Formula & System & Method & Remark & Result \\
\hline
the reaction SiI* + H* → HI* + Si* on Si-terminated TaSi2(10-12) & - & r2SCAN+rVV10//rev-vdW-DF2 & not checked against measurements & reaction energy (each species adsorbed separately) 1.57 eV \\
methylated amorphous SiO2 with 2.8 × 10¹⁴ Si-CH3/cm² and 1.4 × 10¹⁴ OH/cm² (SiOCH model) & reaction O-H* + Si2H6 → O-SiH2(SiH3)* + H2, 1.45 nm² supercell & optB88-vdW//r2SCAN+rVV10 & not checked against measurements; one patch of a glass that a learned potential made; the slab may have a lower form & reaction energy (from the separated reactants to the adsorbed products) -1.26 eV; reaction energy (from the separated reactants to the separated products) -1.19 eV; desorption energy of the gaseous product 0.07 eV \\